Q: What does HSE give for In5Al (C2/m, no. 12) (remark: doubtful: it relaxed to a cell whose proportions differ from the given one's by over 8%)?
A: The formation energy per atom is 0.08 eV per atom.

Q: What does SevenNet-l3i5 (machine-learned potential) give for NbCoNiAl (F-43m, no. 216)?
A: The formation energy per atom is -0.45 eV per atom.

Task: estimate the BEEF-vdW result for Ru2AuGa4 (I4/mmm, no. 139).
Answer: formation energy per atom -0.13 eV per atom

Task: estimate the r²SCAN result for Zr3Ti2NbN6 (P3m1, no. 156).
Answer: formation energy per atom -1.77 eV per atom

Task: estimate the HSE result for ZrNi2As2 (P-3m1, no. 164).
Answer: formation energy per atom -0.74 eV per atom

Task: estimate the vdW-DF3-opt1 result for Ba2Sr4Se3Te3 (C2/m, no. 12).
Answer: formation energy per atom -1.96 eV per atom

Task: estimate the PET-OMat-S (machine-learned potential) result for Co3AsTe4 (I-42m, no. 121).
Answer: formation energy per atom 0.15 eV per atom

Task: estimate the r2SCAN+SOC result for CsTlCu2Br4 (I222, no. 23).
Answer: formation energy per atom -0.98 eV per atom